Simulation summary

amorphous indium gallium zinc oxide with an atomic ratio of In:Ga:Zn = 5:1:3, O atom (bonded to 2 In and 2 Zn; 2.72 Å from the defect) at an O vacancy holding two H (charge 0; as two H on metals; the missing O was bonded to 2 In, 1 Ga and 1 Zn; nearest metals Zn at 2.1 Å, Ga at 2.1 Å, In at 2.2 Å, In at 2.3 Å and In at 3.4 Å) / LAK on r2SCAN geometries (remark: such values missed their lab check; a learned potential made the glass) / oxygen-17 quadrupolar coupling C_Q: -2.87 MHz
nickel monosilicide (NiSi) (space group Pnma), one excess Au atom, having taken the site of one Ni, which it pushed off / DFT (r2SCAN) / q_Bader(Au): -0.91 e / local magnetic moment on Au: 0 μB / relaxation volume: 22.2 Å^3 / minimum Au-Si distance: 2.40 Å / minimum Au-Ni distance: 2.54 Å
amorphous In-Zn mixed oxide with a molar In-to-Zn ratio of 1:3, O atom (bonded to 4 Zn; 3.79 Å from the defect) at an O vacancy holding one H (charge +1; as H on metal; the missing O was bonded to 4 Zn; nearest metals Zn at 1.9 Å, Zn at 2.0 Å, Zn at 2.0 Å, Zn at 3.0 Å and Zn at 3.5 Å) / DFT (r2SCAN) (remark: such values missed their lab check; a learned potential made the glass) / oxygen-17 quadrupolar coupling C_Q: 1.65 MHz / quadrupolar asymmetry: 0.54
gas-phase ligand-exchange reaction SiHCl2CH3 + Al(CH3)3 → SiCl2(CH3)2 + AlH(CH3)2 / ωB97X-D3(BJ) / bond length r(Si–H) (reactant 1, reacting bond): 1.48 Å / Si–H Mayer bond order in the first reactant (reacting bond): 0.94 / Si Hirshfeld charge (first reactant): 0.36 e / R_Al–C (reacting bond in reactant 2): 1.96 Å / BO_Mayer(Al–C) of the reacting bond in reactant 2: 1.05 / Hirshfeld charge of the aluminum atom in the second reactant: 0.59 e
hexagonal La2O3 (space group P-3m1), Cu on La's site, charge -1, spin 1/2, about Cs symmetry, nucleus: La with 7 O at 2.34 to 2.94 Å, 5.01 Å from the atom with the most spin / hybrid DFT (HSE06) (remark: hardly checked against measurements for such a metal; the isotropic part lacks core polarization) / lanthanum-139 principal hyperfine constant closest to zero: 4.80 MHz / intermediate-magnitude principal value of the HFC tensor A(¹³⁹La): 4.86 MHz / largest-magnitude principal value of the ¹³⁹La hyperfine tensor: 11.5 MHz
amorphous In-Zn mixed oxide with a molar In-to-Zn ratio of 1:1, O atom (bonded to 4 Zn; 2.55 Å from the defect) at an O vacancy with one H 2.3 Å away (charge -1; as H on metal; the missing O was bonded to 1 In and 3 Zn; the metals nearest to the vacant site are In at 1.5 Å, Zn at 1.7 Å, Zn at 1.9 Å, Zn at 2.4 Å and Zn at 3.4 Å) / LAK on r2SCAN geometries (remark: such values missed their lab check; a learned potential made the glass; it may ionize in a larger cell; metals trap two of the electrons, and in HSE06 such forms are almost never as stable as charge +1) / oxygen-17 quadrupolar coupling C_Q: -1.85 MHz
aqueous oxidation of the Si-H bond of Si(OH)-H on an edge of a ten-atom cage cut from silicon and capped with H, as on a (100) face (a cluster model of silicon) by H2O2 with F⁻, 3 further explicit waters, etchant at 1 mol/L, its parts already together, multistep oxidation / PBE0-D3(BJ)/SMD//B3LYP-D4 (remark: this method missed its lab check) / G(reactant complex) − G(separated reactants) at 25 °C: 5.9 kJ mol⁻¹ / G(TS1) − G(separated reactants) for Si–O bond formation with H transfer at 25 °C: 50.6 kJ mol⁻¹ / ΔG of the adduct intermediate with respect to the separate reactants at 25 °C: 51.4 kJ mol⁻¹ / Gibbs free energy of TS2 (H–O formation, Si–H and O–O cleavage, H transfer) relative to the separated reactants at 25 °C: 77.0 kJ mol⁻¹ / Gibbs free energy change from the separated reactants to the product complex at 25 °C: -431.2 kJ mol⁻¹
gas-phase SiHCl3 activation by NiCl2 through oxidative addition to yield NiH(SiCl3)Cl2 / PW6B95-D3(BJ)//ωB97X-D3(BJ) (remark: the same calculation in ωB97M-V missed its lab check on transition metals' reaction enthalpies; a species has a lower, rearranged form; a species has a lower isomer; a species is a high-lying quintet, not what would really form) / enthalpy change of the reaction at 298 K: 321.8 kJ mol⁻¹
outward diffusion of N at the stepped Ru(10-15) surface, the most weakly bound atom of an adsorbed layer of 9.9 N atoms/nm² (10 per cell), with the others left on the surface, from its most stable site 2.15 to 4.3 Å deep to that up to 2.15 Å deep / r2SCAN+rVV10 + harmonic transition-state theory on rescaled rev-vdW-DF2 geometries and vibrations (remark: not checked against measurements) / log10 k (k in s⁻¹) at 200 °C: 1.5 / log10 k (k in s⁻¹) at 300 °C: 3.5 / log10 k (k in s⁻¹) at 400 °C: 4.9
S3 Se1 Zn4 (space group P-43m), Cd_Zn, an ordered alloy / DD-RSH-CAM (remark: this charge state isn't settled) / nearest-neighbour distance dNN of Cd (neighbour: S), charge 0: 2.48 Å / off-centre displacement of the Cd atom at charge 0: 0.00 Å
Hf0.5Zr0.5O2:Ba (Pca2₁, 3.12% cation-site substitution, 1.56% of O sites vacant for charge balance), clamped to the polar phase's (111) plane at 0% biaxial strain, in its own lowest orientation, one quasi-random Zr16Hf15BaO63 cell / HSE06 on r2SCAN+rVV10 geometries (remark: not checked against measurements) / energy referenced to the polar Pca21 film: 0.0 meV per formula unit
β-gallium oxide (space group C2/m), S_O, charge 0, at a 3-fold site of O, Cs symmetry, atom: the defect's S, with 3 Ga as neighbours / HSE06 at r2SCAN's lattice / highest single-atom vibrational wavenumber with all other atoms frozen: 448 cm^-1
clean (111) surface of iridium, Co atom (in C2CoNO3; bonded to 2 C and N, and to 2 Ir of the surface) of reacted Co(CO)3(NO) (split into C2CoNO3 (on Ir) and CO (on Ir)), coverage 0.98 per nm² / r2SCAN ΔSCF on r2SCAN+rVV10 geometries (remark: its lab check passed, but had no case like this; its calibration, in a metal, may not carry over; other products may be lower; less sure for a transition metal in a compound) / BE(Co 2p3/2) relative to the Fermi edge with single-line experimental calibration: 778.92 eV
Zn/Pd(111) (single adatom, B step, triangular microfacet) / transition-state theory on r2SCAN+rVV10 with PBEsol's prefactor (remark: this method missed its lab check on barriers; the slab's magnetism may be an artefact) / rate constant k(25 °C) per path for descent of the step by hopping: 82000 s⁻¹ / rate constant k(100 °C) per path for descent of the step by hopping: 2.7e+06 s⁻¹ / rate constant k(250 °C) per path for descent of the step by hopping: 1.4e+08 s⁻¹ / rate constant k(400 °C) per path for descent of the step by hopping: 1.3e+09 s⁻¹
amorphous Ga-Zn oxide (Ga:Zn = 5:1), O atom (bonded to 2 Ga and 1 Zn; 1.81 Å from the defect) at interstitial H (charge -1; as a hydroxyl; nearest metals Ga at 2.3 Å, Zn at 2.4 Å, Ga at 2.6 Å, Ga at 3.1 Å and Zn at 3.2 Å) / LAK on r2SCAN geometries (remark: such values missed their lab check; a learned potential made the glass; metals trap two of the electrons) / oxygen-17 quadrupolar coupling C_Q: 3.74 MHz
H interstitial near the Ge(001) interface with Al2O3, 0.7 Å into the amorphous Al2O3 from interface 1, the upper (001) face of Ge against Al2O3, bonded to 1 O at charge +1, bonded to 1 O at charge -1 / DFT (r2SCAN) (remark: one site in one model; shallow levels aren't counted; includes a wider rearrangement of the stack; the H stays a proton, with its electrons on the stack's own atoms; its depth differs with its charge) / q(EF = E_VBM), Ge: 1 e / charge state of lowest formation energy at the Ge conduction band minimum: -1 e
a-Si3N4 with 4.3 NH2 sites/nm² and 4.3 NH sites/nm², band of the antisymmetric Si-N stretch of N bonded to three Si (mixed with the skeletal bend at Si bonded to four N and Si; one mode per cell) at the reacting site after the step N-H* + SiMe3(NMe2) → N-SiMe3* + HNMe2, 1.2 nm² cell / r2SCAN+rVV10 (remark: not checked against measurements; one small patch, and a learned potential made the glass; the product may have lower forms) / surface-normal component of the infrared intensity per cell: 220 km/mol
Rh (space group Fm-3m), free-standing 3.08 nm thick (111) film, 14 atomic layers, with 8 H atoms/nm² adsorbed in an ordered layer on the top face, 300 K, current along [10-1] / RPBE on rescaled r2SCAN geometries (remark: not checked against measurements; functionals differ widely on its moments) / G_ball/W (ΔEF = -0.2 eV): 67.8 G₀/nm / G_ball/W (ΔEF = -0.1 eV): 67.2 G₀/nm / G_ball/W (ΔEF = +0.1 eV): 65.1 G₀/nm / G_ball/W (ΔEF = +0.2 eV): 65.6 G₀/nm
amorphous indium gallium zinc oxide with an atomic ratio of In:Ga:Zn = 1:1:2, O atom (neighbours Ga at 1.97 Å (which has 4 O), Ga at 1.98 Å (4 O), Zn at 1.99 Å (4 O), In at 2.31 Å (5 O); 1.99 Å from the defect) at an O vacancy (charge +2; the missing O was bonded to 1 Ga and 3 Zn; nearest metals Zn at 1.7 Å, Zn at 2.4 Å, Ga at 2.4 Å, Zn at 3.0 Å and Ga at 3.3 Å), 1 eV broadening, energy scale calibrated to ZnO's measured peak / r2SCAN with a full core hole (remark: such values missed their lab check; a learned potential made the glass; includes a lasting rearrangement of the glass) / O K-edge absorption onset at a cross section of 0.25 Mb: 532.05 eV / normalized first moment of the O K-edge XAS spectrum over 528–548 eV: 538.84 eV / E_peak (O K-edge XAS, peak 1 of 4): 533.4 eV / O K-edge NEXAFS peak energy (2nd peak out of 4): 538.2 eV / photon energy at the 3rd of 4 O K-edge absorption maxima: 541.9 eV / 4th peak energy in O K-XANES (of 4 peaks): 545.4 eV
Bi3SbTe6 (space group R-3m), interstitial P, an ordered alloy / hybrid DFT (HSE06) (remark: a lower state may be missing; this method missed its lab check) / most positive thermodynamically stable charge state: 3 e / lower end of the stable charge-state range: -1 e
gaseous Cu(hfac)2⁺, triplet, cation of: bis(hexafluoroacetylacetonato)copper / r2SCAN-D4//ωB97X-D3(BJ) (remark: the singlet is spin-contaminated, so the true gap is probably about twice this; a ground state's spin is unsure) / singlet–triplet electronic energy gap (ES − ET): 0.06 eV
monoclinic HfO2 (space group P21/c), Ca on Hf's site next to W on Hf's site, in its lowest form at each charge / hybrid DFT (HSE06) (remark: not checked against measurements) / ΔV_rel (q = -1, EF = EV): 3.3 Å^3 / charge-state -1 relaxation volume, Fermi level pinned to the conduction band edge: 3.2 Å^3
AB-type thermal ALD of MoSi2 on silicon-terminated hexagonal MoSi2(10-11) (A = MoI4, B = Si2H6), doses: 10 Pa for 2 s then 100 Pa for 10 s, with 5 s purges / a mean-field microkinetic model on optB88-vdW//rev-vdW-DF2 (worse than guessing on published processes) (remark: this model missed its lab check; growth from the precursor alone may be false; saturation is unsure, as dense layers rebuild the surface; a dose's limit may be the assumed depth at some temperatures; near this end, the cycles swing, perhaps falsely, and their mean is taken) / T_min of the ALD window (scan range 50–400 °C): 150 °C
4H-silicon carbide, vanadium at the C position, on the 2a site with 4 Si neighbours at a mean 1.89 Å / hybrid DFT (HSE06) / nearest-neighbour distance dNN of V (neighbour: C), charge 0: 2.18 Å / off-centre displacement of the V atom at charge 0: 1.26 Å
CoCl2(ads) → CoCl(ads) + Cl(ads) on Si-terminated CoSi2(111) at an Cl precoverage of 9.0 nm⁻², 1.12 nm² cell / RPBE//rev-vdW-DF2 (remark: the surface itself rearranges; the layer rearranges into a higher form than its reference, and a lower one may exist; an adsorbed state may be short-lived; the saddle has no imaginary mode on a rigid slab; may include a further rebuilding of the surface; the saddle is mainly another motion than the bond's breaking; the reactant is unbound in this method, so this means little) / energy barrier for the surface reaction from the adsorbed initial state: 0.77 eV
the first intermediate in the aqueous cleavage of the Si-N bond of SiF3-NHBH2 (a cluster model of SiBN) by water, 3 further explicit waters, in pure water, associative path; at this point: adduct / ωB97M-V/SMD//B3LYP-D4 / WBI of the Si–N bond to the leaving group: 0.70 / IAO net charge q(Si) of the central atom: 2.00 e / q_IAO(leaving N): -0.97 e / WBI(Si–O, new bond): 0.57
rutile titanium dioxide (space group P42/mnm), Ga_Ti, net spin 2 μB at charge +1 and 1 μB at charge 0 / HISS (remark: depends on the cell's size; from an extrapolated curve; such barriers missed their lab check, and real ones can be far lower) / height of the crossing point above the initial-state minimum in the configuration coordinate diagram, electron capture at q = +1: 0.63 eV / ΔEb for e⁻ capture (Marcus), initial charge state +1: 0.53 eV
α-aluminum fluoride (space group R-3c), Br_F / r2SCAN with HSE06 band edges (remark: such peaks were too low in GaN) / peak emission energy Eem for electron capture at charge +1 (if radiative): 5.55 eV
RuAl (space group Pm-3m), adsorbed atomic H on the (110) surface, unreconstructed, with the step along [1-11], on the vicinal (5 4 -1) surface with terraces 10.9 Å wide, one H per 10.3 Å of step, with H at the step, bonded to 1 Ru of the step's foot and 1 Ru of the step's edge / r2SCAN+rVV10 on rescaled PBEsol geometries (remark: not checked against measurements; run without spin, though a magnetic state may lie lower) / E − E(most stable terrace site): 0.18 eV
the gas-phase oxidative addition Ru(cymene) + Si2H6 → Ru(cymene)(SiH3)2, cymene: p-cymene / PW6B95-D3(BJ)//ωB97X-D3(BJ) (ωB97X-V for some structures) (remark: the same calculation in ωB97M-V missed its lab check on transition metals' reaction enthalpies; a species has a lower, rearranged form; a species is a high-lying triplet, not what would really form) / enthalpy change of the reaction at 298 K: -170.1 kJ mol⁻¹
bixbyite indium oxide (space group Ia-3), Tc_In, on the In site with 6 O neighbours at a mean 2.19 Å, net spin 2 μB at charge +2 and 3 μB at charge +1, in a metastable form at charge +1 / hybrid DFT (HSE06) (remark: such energies were too low in their lab check) / vertical optical transition energy for electron ionization at q = +1: 2.04 eV
SiHI2 adsorbed on Ru/Si-terminated CsCl-type RuSi(110) precovered with 7.2 Cl per nm², 0.97 nm² cell / rev-vdW-DF2 (remark: the layer rearranges into a higher form than its reference, and a lower one may exist) / q_ads (Bader): 0.22 e / ΔΦ (after minus before adsorption): -0.38 eV / highest harmonic wavenumber of the adsorbate: 2184 cm^-1